Calculated properties

[r²SCAN] TmTaB4 (space group Pbam): width of the hyperbolic range of photon energy = 0.00 eV, chroma C* = 1, lightness L* = 73, redness a* = -1, yellowness b* = 1, least plasma energy over polarisations = 1.68 eV
[r²SCAN] Hf4CoGa (space group F-43m): width of the hyperbolic range of photon energy = 0.00 eV, chroma C* = 4, lightness L* = 76.8, redness a* = 2, yellowness b* = -3, least plasma energy over polarisations = 1.45 eV
[r2SCAN+rVV10] CaIn2Sb2 (space group P63/mmc): width of the hyperbolic range of photon energy = 0.00 eV, chroma C* = 5, lightness L* = 75, redness a* = -1, yellowness b* = -5, share of sunlight that a flat surface absorbs = 57 %
[r²SCAN] Fe8Zn (space group I4/mmm): width of the hyperbolic range of photon energy = 0.00 eV, chroma C* = 6, lightness L* = 79, redness a* = -3, yellowness b* = 5, least plasma energy over polarisations = 5.72 eV
[r²SCAN] HfNi2Si3 (space group I4/mmm): width of the hyperbolic range of photon energy = 0.00 eV, chroma C* = 4, lightness L* = 77, redness a* = 0.00, yellowness b* = 4, least plasma energy over polarisations = 2.39 eV
[r²SCAN] ThTc2Si2 (space group I4/mmm): width of the hyperbolic range of photon energy = 0.00 eV, chroma C* = 4, lightness L* = 69.3, redness a* = 3, yellowness b* = -3, least plasma energy over polarisations = 4.06 eV
[r2SCAN+rVV10] Sr3In2 (space group I4/mmm): width of the hyperbolic range of photon energy = 0.00 eV, chroma C* = 9, lightness L* = 81, redness a* = 7, yellowness b* = 5, least plasma energy over polarisations = 3.32 eV
[r²SCAN] CuAu-type NiPt: width of the hyperbolic range of photon energy = 0.00 eV, chroma C* = 3, lightness L* = 86, redness a* = 1, yellowness b* = 3, least plasma energy over polarisations = 6.91 eV
[r2SCAN+rVV10] GaSnBi (space group Pnma): width of the hyperbolic range of photon energy = 0.00 eV, chroma C* = 1, lightness L* = 91.6, redness a* = 0.00, yellowness b* = 0.0, least plasma energy over polarisations = 4.63 eV
[r²SCAN] Cu3Au-type ScPt3: width of the hyperbolic range of photon energy = 0.00 eV, chroma C* = 3.4, lightness L* = 82, redness a* = -3, yellowness b* = -2, least plasma energy over polarisations = 4.95 eV
[r2SCAN+rVV10] BaY2O2 (space group I4/mmm): width of the hyperbolic range of photon energy = 0.00 eV, chroma C* = 18, lightness L* = 62, redness a* = -7, yellowness b* = 17, least plasma energy over polarisations = 1.27 eV
[r²SCAN] ScPtGe (space group Pnma): width of the hyperbolic range of photon energy = 0.00 eV, chroma C* = 2, lightness L* = 71, redness a* = 2, yellowness b* = -1, least plasma energy over polarisations = 3.42 eV
[r²SCAN] Tm3Ni2Ga9 (space group Immm): width of the hyperbolic range of photon energy = 0.00 eV, chroma C* = 2, lightness L* = 79, redness a* = -1, yellowness b* = 1, least plasma energy over polarisations = 2.73 eV
[r²SCAN] Ca4RhAu (space group C2/c): width of the hyperbolic range of photon energy = 0.00 eV, chroma C* = 7, lightness L* = 80, redness a* = 0.00, yellowness b* = 7, least plasma energy over polarisations = 2.51 eV
[r²SCAN] Pd3Zn (space group P4/mmm): width of the hyperbolic range of photon energy = 0.00 eV, chroma C* = 5, lightness L* = 82, redness a* = 1, yellowness b* = 5, least plasma energy over polarisations = 5.40 eV
[r2SCAN+rVV10] LaPd3Se4 (space group Pm-3n): width of the hyperbolic range of photon energy = 0.00 eV, chroma C* = 4, lightness L* = 70, redness a* = 0.00, yellowness b* = 4, least plasma energy over polarisations = 2.46 eV
[r²SCAN] Fe5Al2B (space group I4/mcm): width of the hyperbolic range of photon energy = 0.00 eV, chroma C* = 4, lightness L* = 80, redness a* = 0.00, yellowness b* = 4, least plasma energy over polarisations = 2.26 eV
[r²SCAN] Zr5Si3C (space group P63/mcm): width of the hyperbolic range of photon energy = 0.00 eV, chroma C* = 2, lightness L* = 75, redness a* = -2, yellowness b* = -1, least plasma energy over polarisations = 2.33 eV
[r²SCAN] Ti4Mn3Rh (space group Pmmm): width of the hyperbolic range of photon energy = 0.00 eV, chroma C* = 2, lightness L* = 77, redness a* = 2, yellowness b* = 0.0, least plasma energy over polarisations = 4.05 eV
[r²SCAN] Sc5Pt2Bi (space group I4/mcm): width of the hyperbolic range of photon energy = 0.00 eV, chroma C* = 10.8, lightness L* = 69, redness a* = 10, yellowness b* = -3, least plasma energy over polarisations = 1.68 eV
[r²SCAN] Fe2Co2Al7 (space group I4/mmm): width of the hyperbolic range of photon energy = 0.06 eV, chroma C* = 1, lightness L* = 76, redness a* = -1, yellowness b* = -1, least plasma energy over polarisations = 0.52 eV
[r²SCAN] InNbS2 (space group P-6m2): width of the hyperbolic range of photon energy = 0.00 eV, chroma C* = 10, lightness L* = 70.7, redness a* = -4, yellowness b* = -10, least plasma energy over polarisations = 2.12 eV
[r²SCAN] Y4Ni2InSi4 (space group C2/m): width of the hyperbolic range of photon energy = 0.00 eV, chroma C* = 4, lightness L* = 76, redness a* = 0.00, yellowness b* = 4, least plasma energy over polarisations = 1.98 eV
[r2SCAN+rVV10] Sc4TeS2 (space group Cmcm): width of the hyperbolic range of photon energy = 0.00 eV, chroma C* = 11, lightness L* = 77, redness a* = -1, yellowness b* = 11, least plasma energy over polarisations = 1.84 eV
[r2SCAN+rVV10] Nb8Ru (space group Fmmm): width of the hyperbolic range of photon energy = 0.00 eV, chroma C* = 4, lightness L* = 85, redness a* = -2, yellowness b* = 4, least plasma energy over polarisations = 5.74 eV
[r²SCAN] VFeAs2 (space group Pmc21): width of the hyperbolic range of photon energy = 0.00 eV, chroma C* = 5, lightness L* = 76, redness a* = -2, yellowness b* = 4, least plasma energy over polarisations = 0.58 eV
[r2SCAN+rVV10] Sc2BiAs (space group R-3m): width of the hyperbolic range of photon energy = 0.00 eV, chroma C* = 6, lightness L* = 71, redness a* = 0.00, yellowness b* = -6, least plasma energy over polarisations = 2.61 eV
[r2SCAN+rVV10] Hf4CN (space group Cmmm): width of the hyperbolic range of photon energy = 0.00 eV, chroma C* = 6, lightness L* = 71, redness a* = 1, yellowness b* = 6, least plasma energy over polarisations = 3.63 eV
[r²SCAN] In8S (space group I4/mmm): width of the hyperbolic range of photon energy = 0.00 eV, chroma C* = 1, lightness L* = 90.4, redness a* = 0.00, yellowness b* = 1, least plasma energy over polarisations = 5.63 eV
[r²SCAN] Hf2Sn (space group Pnma): width of the hyperbolic range of photon energy = 0.00 eV, chroma C* = 3, lightness L* = 77, redness a* = 0.00, yellowness b* = 3, least plasma energy over polarisations = 2.00 eV
[r2SCAN+rVV10] Ti2NbBi (space group P4/mmm): width of the hyperbolic range of photon energy = 0.00 eV, chroma C* = 3, lightness L* = 79, redness a* = -2, yellowness b* = 3, least plasma energy over polarisations = 3.46 eV
[r2SCAN+rVV10] La10C4I15 (space group P-1): width of the hyperbolic range of photon energy = 0.00 eV, chroma C* = 17, lightness L* = 57, redness a* = -7, yellowness b* = 16, least plasma energy over polarisations = 0.11 eV